We ran OFR2 on a neutral Pd vacancy in TlPdF3 (Pm-3m) (40-atom cell) and found that its density of states within about 0.4 eV of the Fermi energy is 0.220 states/eV per atom. We ran r2SCAN+rVV10 on a neutral Te-on-Mo antisite (site 2 of 3) in monoclinic MnMo₆Te₆ (C2/m) (26-atom cell) (remark: not the ground state) and found that its density of states within about 0.4 eV of the Fermi energy is 0.326 states/eV per atom, its DOS spin polarization near EF is 1.09 %, its total spin magnetic moment of the cell is 8.817 Bohr magnetons and its largest atomic spin magnetic moment is 4.449 Bohr magnetons. We ran HSE06 hybrid DFT on a neutral Ru-on-Hf antisite (site 2 of 3) in Hf5ZrRu6 (Cmmm) (36-atom cell) (remark: doubtful: the run may have ended in a false, metastable or unconverged electronic or spin state) and found that its density of states within about 0.4 eV of the Fermi energy is 0.259 states/eV per atom. We ran r2SCAN meta-GGA on orthorhombic CaPd₂Sb (Pnma) and found that its density of states within about 0.4 eV of the Fermi energy is 0.307 states/eV per atom. We ran HSE06 hybrid DFT on a neutral Te vacancy (site 2 of 2) in La4Te3S (R-3m) (32-atom cell) and found that its density of states within about 0.4 eV of the Fermi energy is 0.479 states/eV per atom. When a neutral Sr vacancy (15-fold site) in Sr3Ga3Al2 (P21/m) (32-atom cell) is calculated with DFT-LDA, the density of states within about 0.4 eV of the Fermi energy is 0.441 states/eV per atom. When hexagonal AsAuC₂Ti₄ (P6̄m2) is calculated with r2SCAN meta-GGA, the density of states within about 0.4 eV of the Fermi energy is 0.613 states/eV per atom. When Hg at the Al position (site 4 of 4) in rhombohedral Ag₃Al₄ (R3m) (1 in 16) is calculated with r2SCAN meta-GGA, the density of states within about 0.4 eV of the Fermi energy is 0.255 states/eV per atom.